Within PBEsol ΔSCF on r2SCAN geometries, Al on Ga's site next to F on O's site in InGaZnO4 (P2/m) (Ga and Zn ordered in rows, charge +1, on the O site with 1 Ga at 1.94 Å and 3 In at 2.21 to 2.23 Å, atom: F with 1 Al at 2.04 Å and 3 In at 2.39 to 2.43 Å, part of the defect) (remark: such values missed their lab check, which had only other elements) is found to have a F 1s BE shift referenced to the fluorine-on-oxygen defect with charge +1 of -0.01 eV.
Within PBEsol ΔSCF on r2SCAN+rVV10 geometries, a surface Ru atom (bonded to 2 H and 9 Ru, and to O of the adsorbate; level with the adsorbate-free surface's top heavy atom; one of 2 alike) beside reacted Co(CO)3(NO) (turned into C3HCoNO4 (with H from the slab, on H and Ru)) on Ru(0001), with a full layer of H in fcc hollows (coverage 0.99 per nm²) (remark: its lab check passed, but had no case like this; other products may be lower) is found to have a Ru 3d5/2 binding energy (referenced to the Fermi level, calibrated to one measured line) of 279.94 eV and a Ru 3d5/2 CLS relative to the substrate component of -0.05 eV.
Within LAK on r2SCAN geometries, an In atom (bonded to 5 O; to 6 O without the defect; 2.44 Å from the defect) at interstitial H (charge -1; as a hydroxyl; nearest metals In at 2.4 Å, In at 2.7 Å, In at 2.7 Å, In at 2.7 Å and In at 2.8 Å) in indium zinc oxide (amorphous, 5 In per 1 Zn) (remark: such values missed their lab check, which had only other elements; a learned potential made the glass; it may ionize in a larger cell; metals trap two of the electrons, and in HSE06 such forms are almost never as stable as charge +1) is found to have a QCC C_Q for In-115 of -269 MHz.
Cl abstraction from SiCl3N(C(CH3)(NCH3))(CH3)* by the Si-terminated CoSi2(111) surface to give SiCl2N(C(CH3)(NCH3))(CH3)* and Cl* was studied in RPBE//rev-vdW-DF2 (remark: the saddle is mainly another motion than the bond's breaking), where its apparent activation barrier, referenced to the gas-phase reactant equals 2.04 eV.
the reaction Al(Me-amd)(CH3)* → Al(Me-amd)* + CH3* on Al-terminated RuAl(100) (Me-amd: N,N'-dimethylacetamidinate) was studied in harmonic transition-state theory on r2SCAN+rVV10//rev-vdW-DF2 (remark: the same calculation in rev-vdW-DF2 missed its lab check on barriers), where its decadic logarithm of the forward rate coefficient in s⁻¹ at 200 °C equals 2.1, its decadic logarithm of the forward rate coefficient in s⁻¹ at 300 °C equals 4.1, its decadic logarithm of the forward rate coefficient in s⁻¹ at 400 °C equals 5.6 and its base-10 logarithm of the per-site reverse rate constant in s⁻¹ at 300 °C and unit coverages equals 8.6.
An O atom (bonded to 2 In and 1 Ga; 3.43 Å from the defect) at an O vacancy holding one H (charge +1; as H on metal; the missing O was bonded to 1 In and 2 Ga; nearest metals Ga at 2.1 Å, In at 2.3 Å, Ga at 2.7 Å, Ga at 3.3 Å and In at 3.5 Å) in amorphous In-Ga oxide (In:Ga = 3:1) was studied in HSE06 on r2SCAN geometries (remark: such values missed their lab check; a learned potential made the glass), where its C_Q(¹⁷O) equals 6.00 MHz.
The reaction HfCl4 → HfCl3* + Cl* at a full inhibitor layer of aniline (bound by aniline + OH* → C6H6N* + H2O; 4.2 per nm²), less one molecule per cell, on Cu2O(100) with 5.6 bridging OH per nm² (a model of copper's native oxide) (1.43 nm² cell, gas at 10 Pa) was studied in transition-state theory on rev-vdW-DF2//r2SCAN+rVV10 (remark: not checked against measurements; a lower path may exist; from a constrained structure, not a true saddle; the top may be a constrained point on the way into the layer; with estimated vibrations), where its Arrhenius activation energy of the reaction from the adsorbed state at 250 °C equals 0.64 eV, its decadic logarithm of the rate coefficient in s⁻¹ for reaction out of the adsorbed state at 250 °C equals 7.3, its log10 of the rate constant of the reverse reaction in s⁻¹ at 250 °C equals 1.6 and its log10 of the forward rate per site in s⁻¹ at 250 °C, ignoring the reverse reaction equals 3.0.
A substitutional In impurity in diamond cubic silicon (charge -1, no free-carrier scattering, 1e20 defects/cm³) was studied in PBEsol (partly with r2SCAN force constants) + T-matrix and Boltzmann transport (remark: the same calculation in r2SCAN missed its lab check on dopants that give free carriers), where its mean phonon-defect scattering rate at 1 THz (force-constant perturbation only) equals 0.039 ns⁻¹, its mean phonon-defect scattering rate at 1.5 THz (force-constant perturbation only) equals 0.21 ns⁻¹, its mean phonon-defect scattering rate at 2 THz (force-constant perturbation only) equals 0.82 ns⁻¹, its mean phonon-defect scattering rate at 3 THz (force-constant perturbation only) equals 55 ns⁻¹, its mean phonon-defect scattering rate at 4 THz (force-constant perturbation only) equals 95 ns⁻¹ and its mean phonon-defect scattering rate at 6 THz (force-constant perturbation only) equals 56 ns⁻¹.
Within PBEsol, Ru substituting for Cu at the (101)[010] symmetric tilt grain boundary in θ-CuAl2 (one solute atom per 0.92 nm²) (remark: not checked against measurements; a lower structure of the clean boundary exists) is found to have a Rice-Wang embrittlement energy per solute atom, signed negative for embrittlers and positive for cohesion enhancers, solute at its lowest-energy site on either fracture surface of 0.34 eV.
The band of the bend of OH bonded to two Hf (the highest in wavenumber of 3 such; 2 modes per cell) at the reacting site before the step O-H* + SiMe3(NMe2) → O-SiMe3* + HNMe2 on hydroxylated m-HfO2(001) with 7.6 bridging OH/nm² (1.1 nm² cell) was studied in PBEsol (remark: such values missed their lab check in r2SCAN+rVV10), where its ω_harm (intensity-weighted mean) equals 1128 cm⁻¹.
the second transition state in the aqueous cleavage of the Hf-O bond of Hf(OH)3-OHf(OH)3 (a cluster model of HfO2) by HO2⁻ (keeping its O-O bond) (3 further explicit waters, etchant at 1 mol/L, a path on which the metal first binds the new group; at this point: H transfer) was studied in B3LYP-D4/C-PCM, where its Hf–O(leaving group) distance equals 2.198 Å and its imaginary frequency magnitude equals 365 cm⁻¹.
An O atom (bonded to 2 In, 1 Ga and 1 Zn; 2.53 Å from the defect) at an O vacancy (charge +2; the missing O was bonded to 2 In and 2 Zn; nearest metals Zn at 1.8 Å, Zn at 2.1 Å, In at 2.3 Å, In at 2.7 Å and Ga at 3.3 Å) in non-crystalline In–Ga–Zn oxide with [In]:[Ga]:[Zn] = 2:1:1 was studied in HSE06 on r2SCAN geometries (remark: such values missed their lab check; a learned potential made the glass; includes a lasting rearrangement of the glass), where its C_Q(¹⁷O) equals -1.76 MHz.
Within r2SCAN+rVV10, the band of the antisymmetric Si-N stretch of NH bonded to two Si (one mode per cell) on amorphous Si3N4 with surface NH2 (4.3 nm⁻²) and NH (4.3 nm⁻²) (1.2 nm² cell) (remark: not checked against measurements; one small patch, and a learned potential made the glass) is found to have an infrared intensity I_⊥ (per cell, field perpendicular to the surface plane) of 0.0 km/mol.
Within scalar-relativistic PBE0, an isolated pair of neutral Zn and La atoms (lowest electronic state found, relative to the separate atoms) (remark: not checked against measurements) is found to have an interatomic potential at 0.7 Å of 769.2 eV, an interatomic potential at 0.8 Å of 457.2 eV, an interatomic potential at 0.9 Å of 275.1 eV, an interatomic potential at 1 Å of 171.0 eV, an interatomic potential at 1.1 Å of 110.4 eV and an interatomic potential at 1.2 Å of 73.33 eV.
Within transition-state theory on r2SCAN+rVV10, bis(ethylcyclopentadienyl)ruthenium adsorbed on a full inhibitor layer of dichlorodimethylsilane (bound by SiMe2Cl2 + H* → SiC2H6Cl* + HCl; 2.8 per nm²) on OH-terminated amorphous SiO2 (4.1 OH nm⁻²) (1.45 nm² cell, gas at 10 Pa) (remark: not checked against measurements; one patch of a glass that a learned potential made; the slab has a lower form; with estimated vibrations) is found to have a log₁₀ of the equilibrium fractional surface coverage of the undissociated molecule at 250 °C, reactions excluded of -9.2.
Within r²SCAN, O vacancy (V_O) in an MIM stack of amorphous ZrO2 with TiN(001) electrodes, 5.2 more O atoms/nm² (6.0 Å from the electrode's outer plane at interface 1, in the amorphous ZrO2, at a site bonded to 3 Zr, 8.6×10¹³ per cm²) (remark: one site in one model; the defect moves or rebonds away from this site; includes another atom's leaving its site) is found to have a defect charge q for the Fermi level at that of the electrode of 2 e, a number of electrons transferred from the defect to the electrode (Bader) of 0.81 and a minimum Zr-Zr distance across the vacant site of 3.38 Å.
Within LC-ωPBE-D3(BJ)/SMD//B3LYP-D4 with no outer waters, the aqueous conversion of [CeF(OH)(H2O)6]²⁺ (square antiprismatic, singlet) to [CeF(OH)(H2O)7]²⁺ (tricapped trigonal prismatic, singlet) (balanced by liquid water) (remark: not checked against measurements) is found to have a standard Gibbs energy difference (products − reactants) at 25 °C of 21.6 kJ mol⁻¹.
gaseous MoOCl2(AsH3) (name: (arsine)dichlorooxomolybdenum) was studied in ωB97M-V//ωB97X-D3(BJ) (remark: not checked against measurements; a ground state's spin is unsure), where its adiabatic EA equals 1.84 eV.
Within r2SCAN+rVV10, a freestanding anatase (I41/amd) TiO2 (100) slab with 8 cation layers (2×1 cell, with 4 × (O replaced by 2 F) on each face per 72 Å² cell) (remark: not checked against measurements) is found to have an average Bader charge per cation in cation layer 1 from each surface, both sides averaged of 2.41 e, an average Bader charge per cation in cation layer 2 from each surface, both sides averaged of 2.37 e, an average Bader charge per cation in cation layer 3 from each surface, both sides averaged of 2.36 e and an average Bader charge per cation in cation layer 4 from each surface, both sides averaged of 2.36 e.
Within LC-ωPBE-D3(BJ)/SMD//B3LYP-D4 with no outer waters and a literature proton hydration energy, the aqueous equilibrium [TeO(OH)2(H2O)] ⇌ [TeO2(OH)]⁻ + H2O + H⁺ (remark: the same calculation in ωB97M-V/SMD missed its lab check; the method's mean absolute error on like measurements is 4.1 log units) is found to have a pK_a at 25 °C of 8.9.
The reaction Si-O + HF → Si-F + H-O of one molecule with one Si-O bond in borosilicate glass with an atomic ratio B:Si = 4:15 (modeled as Si30B8O72) (lowest found in a search over such bonds) was studied in r2SCAN on r2SCAN+rVV10 geometries (remark: barely checked against measurements; the glass is a bond-switching model; probably about 0.2 eV too low, to judge by coupled cluster on molecules), where its energy of the activated complex relative to the free gas and the bare glass equals 0.69 eV.
Within r2SCAN + Boltzmann transport with a constant mean free path, Pd7Ga3 (C2/m) (r2SCAN structure, axes b < c < a) (remark: this method missed its lab check; the bands' parts of the mean Hall coefficient nearly cancel, so unequal scattering could change even its sign; so anisotropic that a polycrystal's value can lie far from the mean) is found to have a 295 K ordinary Hall coeff. (low field, avg. over directions, − for electrons, + for holes) of 0.480 ×10⁻¹⁰ m³/C.
Within CCSD(T)//ωB97X-D3(BJ), the gas-phase dissociative electron attachment e⁻ + SiH3Me → SiH3 + CH3⁻ (remark: not checked against measurements) is found to have a thermochemical reaction threshold ΔE(0 K) of 3.68 eV.
HfBr3 (hafnium tribromide) (P63/mcm) was studied in r2SCAN+rVV10//rev-vdW-DF2 (remark: has imaginary modes; open d shells are described poorly without a U; only collinear orders in a small cell were searched), where its total magnetization per formula unit equals 0.15 Bohr magnetons and its maximum atomic magnetic moment μ_max equals 0.12 Bohr magnetons.
An O atom (bonded to 2 In, 1 Ga and 1 Zn at 1.89 to 2.26 Å) in non-crystalline In–Ga–Zn oxide with [In]:[Ga]:[Zn] = 10:1:1 (defect-free, quenched sample 2) was studied in LAK on r2SCAN geometries (remark: such values missed their lab check; a learned potential made the glass), where its C_Q(¹⁷O) equals 2.16 MHz.
An In atom (bonded to 6 O; 3.64 Å from the defect) at an O vacancy (charge +2; the missing O was bonded to 4 Zn; nearest metals Zn at 2.2 Å, Zn at 2.3 Å, Zn at 2.5 Å, Zn at 2.6 Å and Zn at 2.7 Å) in amorphous In-Ga-Zn oxide (In:Ga:Zn = 1:3:6) was studied in r²SCAN (remark: not checked against measurements; a learned potential made the glass; without the cell's charged background, about 0.2 eV higher per unit of positive charge; with the core hole its sign may differ), where its In 1s binding energy shift without final-state effects, relative to the In average in the defect-free film equals -0.30 eV and its In 1s binding energy shift in the initial-state approximation, relative to the same atom without the defect equals 0.05 eV.
Substitutional C solute on the N site at the (0001) deformation fault (I2) in AlN (aluminum nitride) (P63mc) (charge -1) was studied in r²SCAN (remark: not checked against measurements), where its dopant segregation energy at the site closest to the fault plane, taken from the side of the polar fault with the lower dopant energy, negative values meaning segregation is favored equals 0.296 eV and its minimum segregation energy over sites near the planar fault, for the side of the polar fault on which the defect has the lower energy, negative if bound to the fault equals 0.003 eV.
A Si atom (in C3H9Si; bonded to 3 C, and to O of the surface) of reacted SiHMe3 (split into C3H9Si (on O) and H (on Zr)) on clean (-111) face of ZrO2 in the monoclinic phase (coverage 0.75 per nm²) was studied in HSE06 ΔSCF on r2SCAN+rVV10 geometries (remark: not checked against measurements; other products may be lower), where its core-level Si 2p3/2 binding-energy shift (relative to Si bonded to H and 3 C in gaseous SiHMe3) equals 0.06 eV.
Within ωB97M-V//ωB97X-D3(BJ), the gas-phase dissociation InBr2⁺ → InBr⁺ + Br (remark: not checked against measurements) is found to have a 0 K dissociation energy of 2.80 eV.
CHCCH(a) → CHC(a) + CH(a) on the rhodium (111) surface was studied in rev-vdW-DF2 (remark: not checked against measurements), where its reaction energy relative to isolated adsorbed species, without coadsorbate interactions equals -0.03 eV.
CoF on the (0001) surface of cobalt was studied in r2SCAN+rVV10//rev-vdW-DF2 (remark: the same calculation in rev-vdW-DF2 missed its lab check), where its formation energy (reference species: Co(s), HF(g), H2(g)) equals -0.11 eV.
Within r2SCAN with HSE06 band edges, a Re dopant on a Si site in 4H-silicon carbide (P63mc) (on the 2b site with 4 C neighbours at a mean 1.89 Å) (remark: such peaks were too low in GaN) is found to have a vertical emission energy for radiative hole capture by the 0 state of 1.82 eV.